## GaIrScTi in P4mm, tetragonal
DFT-r2SCAN results
mean Bader charge (Sc): 1.52 e
mean Bader charge (Ti): 1.39 e
mean Bader charge (Ir): -1.87 e
mean Bader charge (Ga): -1.05 e

## Ge2SrZn2 in I4/mmm, tetragonal
DFT-r2SCAN results
shear modulus: 22.5 GPa
Young's modulus: 60.2 GPa
Poisson ratio: 0.34
density: 5.89 g/cm³
hydrostatic bulk modulus: 60.7 GPa
universal anisotropy index: 0.97

## Mn2ScSn2 in I4/mmm, tetragonal
DFT-r2SCAN results
resistivity times mean free path along worst axis: 26.0 ×10⁻¹⁶ Ω m²
spin polarisation of current: 27 %

## Ga2MnS3Te in P1, triclinic
DFT-HSE06 results
calculated least direct gap: 2.93 eV
calculated band gap with spin-orbit coupling: 2.89 eV

## MgMnV5O12 in P1
r2SCAN+U shifted to the HSE06 gap results
refractive index at long wavelengths: 2.34
electronic permittivity: 5.48
refractive index at 589 nm: 2.63
birefringence at long wavelengths: 0.273
birefringence at 589 nm: 0.725
onset of direct absorption at 1 per μm: 1.86 eV

## AgAu5Ba12 in C2/m, monoclinic
r2SCAN+rVV10 results
nearest neighbours (Ba–Au): 3.25 Å
nearest neighbours (Ba–Ag): 3.31 Å

## Rh12Si7Sr2 in P-6, hexagonal
DFT-r2SCAN results
mean Bader charge (Sr): 1.35 e
mean Bader charge (Rh): -0.69 e
mean Bader charge (Si): 0.80 e

## strontium monoaluminate (SrAl2O4) in C2, monoclinic
r2SCAN shifted to the HSE06 gap results
refractive index at long wavelengths: 1.63
electronic permittivity: 2.65
refractive index at 589 nm: 1.64
birefringence at long wavelengths: 0.017
birefringence at 589 nm: 0.017
Abbe number: 60
experiment: SrAl2O4 (P21): refractive index 1.663 (at 589 nm, greatest principal value)

## As3Ba2Pd6 in P-62m, hexagonal
DFT-r2SCAN results
volume: 20.8 Å³ per atom

## CrGaMn2 in P4/mmm, tetragonal
DFT-r2SCAN results
unscreened plasma energy of free electrons: 4.29 eV
least unscreened plasma energy over polarisations: 3.45 eV
lowest plasmon: 14.89 eV
plasmonic quality −ε1/ε2 at 633 nm: 0.04
sunlight absorbed by an opaque piece: 45 %
daylight through a 10 nm film: 27 %

## Si6Ta5V5 in Amm2, orthorhombic
DFT-r2SCAN results
magnetisation: 0.089 T
spin polarisation at Fermi level: -14 %

## BaPdGa2Ge in I4mm
DFT-r2SCAN results
field gradient Vzz (Ge): -0.52 ×10²¹ V/m²
field gradient's asymmetry (Ge): 0.00
quadrupole coupling size (Ge): 2.46 MHz
highest NQR line (Ge): 0.410 MHz

## AlCl6Rb3 in P21/c, monoclinic
r2SCAN+rVV10 results
distance to the next valence band: 0.00 eV

## SbCl3F2 in I-4
r2SCAN+rVV10 shifted to the HSE06 gap results
onset of direct absorption at 1 per μm: 3.48 eV
calculated onset above band gap: 0.12 eV
onset of direct absorption at 10 per μm: 4.95 eV
direct absorption at 589 nm: 0.00 per μm
efficiency of an ideal solar cell 0.5 μm thick by direct absorption: 1.2 %

## C14H17F2NO4 in P-1
r2SCAN+rVV10 results
formation energy: -0.39 eV per atom

## Cs3Er2PuS6 in C2/m, monoclinic
r2SCAN+rVV10 shifted to the HSE06 gap results
refractive index at long wavelengths: 2.11
electronic permittivity: 4.46
refractive index at 589 nm: 2.19
birefringence at long wavelengths: 0.087
birefringence at 589 nm: 0.114
onset of direct absorption at 1 per μm: 2.71 eV

## Co5RhPt2 in I4mm
r2SCAN with spin–orbit coupling results
magnetic anisotropy constant: -3.13 MJ/m³
magnetic anisotropy energy: -0.40 meV per magnetic atom
spin magnetisation: 1.38 T

## Na8CeSi6O18 in R-3m
r2SCAN shifted to the HSE06 gap results
refractive index at long wavelengths: 1.59
electronic permittivity: 2.53
refractive index at 589 nm: 1.61
birefringence at long wavelengths: 0.007
birefringence at 589 nm: 0.005
Abbe number: 42

## BrCl2CrK in P4/mmm, tetragonal
r2SCAN+U+rVV10 results
unscreened plasma energy of free electrons: 2.36 eV
lowest plasmon: 1.67 eV
width of clear window above plasmon: 3.95 eV
sunlight absorbed by an opaque piece: 71 %
daylight through a 10 nm film: 98 %
width of hyperbolic range: 0.03 eV

## GaK3S3 in C2/m, monoclinic
r2SCAN+rVV10 results
electron mass (at 21° from [101]): 0.34 m_e
electron mass (along b): 0.37 m_e
electron mass (at 13° from [10−1]): 0.39 m_e

## NaPdS3U in Cmcm, orthorhombic
DFT-r2SCAN results
mean electron effective mass: 5.40 electron masses

## Ga12Ni6Sr in R-3m, rhombohedral
DFT-r2SCAN results
formation energy: -0.34 eV per atom

## Na8O18Si6Sn in R-3m, rhombohedral
r2SCAN shifted to the HSE06 gap results
refractive index at long wavelengths: 1.57
electronic permittivity: 2.46
refractive index at 589 nm: 1.58
birefringence at long wavelengths: 0.016
birefringence at 589 nm: 0.016
Abbe number: 68

## InRuSn2 in Cmcm, orthorhombic
DFT-r2SCAN results
states at the Fermi level per eV per atom of its element (Ru 4d): 0.66
states at the Fermi level per eV per atom of its element (In 5s): 0.12
states at the Fermi level per eV per atom of its element (In 5p): 0.22
states at the Fermi level per eV per atom of its element (Sn 5s): 0.048
states at the Fermi level per eV per atom of its element (Sn 5p): 0.28

## C12H16INO2S in P21
r2SCAN+rVV10 shifted to the HSE06 gap results
onset of direct absorption at 1 per μm: 4.84 eV
calculated onset above band gap: 0.02 eV
onset of direct absorption at 10 per μm: 4.94 eV
direct absorption at 589 nm: 0.00 per μm
efficiency of an ideal solar cell 0.5 μm thick by direct absorption: 0.0 %

## MgNiO9P2Ti in Pnma, orthorhombic
r2SCAN+U results
mean Bader charge (Mg): 1.80 e
mean Bader charge (Ni): 1.41 e
mean Bader charge (Ti): 2.42 e
mean Bader charge (P): 3.89 e
mean Bader charge (O): -1.49 e

## MoAl in P4/nmm
DFT-r2SCAN results
plasma frequency: 4.64 eV
rms Fermi velocity: 5.40 ×10⁵ m/s
resistivity times mean free path: 13.0 ×10⁻¹⁶ Ω m²
lowest plasma frequency: 3.38 eV
highest plasma frequency: 5.16 eV
resistivity times mean free path along best axis: 10.8 ×10⁻¹⁶ Ω m²

## Mn7N10Sr in Pc, monoclinic
DFT-HSE06 results
calculated band gap: 0.41 eV

## Cl6H2Rh in C2/c, monoclinic
r2SCAN+rVV10 results
energy above hull: 72 meV/atom
cohesive energy: 2.69 eV/atom
density: 2.78 g/cm³

## CsPbMoF6 in Imma
r2SCAN+U results
volume: 19.2 Å³ per atom

## Cs2Pd3Se6U in Fmmm, orthorhombic
r2SCAN+rVV10 results
other spins edge below the valence band top: 0.51 eV
other spins edge above the conduction band bottom: 0.39 eV

## Ge3La3Y2 in P63/mcm, hexagonal
DFT-r2SCAN results
field gradient Vzz (La): -12.8 ×10²¹ V/m²
field gradient's asymmetry (La): 0.19
quadrupole coupling size (La): 63.9 MHz
highest NQR line (La): 13.7 MHz
field gradient Vzz (Y): 0.26 ×10²¹ V/m²
field gradient's asymmetry (Y): 0.00